PBE gives RhHfSi in P-62m, #189 (on the lattice of HfRhGe) an average DOS within approximately ±0.2 eV of the Fermi level of 0.646 states/eV per atom.
PBEsol gives TaCo in Pm-3m (remark: not the ground state; doubtful) an average DOS within approximately ±0.2 eV of the Fermi level of 1.094 states/eV per atom.
PBE gives ordered NiSe0.5S0.5 in P-6m2, #187 (+3% uniaxial strain along [1-100]) an average DOS within approximately ±0.2 eV of the Fermi level of 0.654 states/eV per atom, a Fermi velocity averaged over the Fermi surface of 3.518 10⁵ m/s, an E_strain of 2.336 meV/atom and a stress along the uniaxial loading direction (positive for tension) of 1.636 GPa.
PBEsol predicts that InGaAsSb in R3m (-2% uniaxial strain along [0001]) has an average DOS within approximately ±0.2 eV of the Fermi level of 0.102 states/eV per atom, an E_strain of 3.010 meV/atom and a stress along the uniaxial loading direction (positive for tension) of -1.692 GPa.
PBE gives ordered Hf0.5Zr0.5N in C2/m, #12 an average DOS within approximately ±0.2 eV of the Fermi level of 0.310 states/eV per atom.
LDA predicts that Pt2NbTe6 in C2/m, #12 has an average DOS within approximately ±0.2 eV of the Fermi level of 0.738 states/eV per atom.
r2SCAN gives PbAl2SnO6 in Fm-3m an average DOS within approximately ±0.2 eV of the Fermi level of 0.391 states/eV per atom.
PBEsol gives CoIr2Ru3 in C2/m, #12 an average DOS within approximately ±0.2 eV of the Fermi level of 1.040 states/eV per atom, a spin polarisation in the vicinity of the Fermi level of -0.03 % and a maximum site-projected spin moment of 0.545 μB.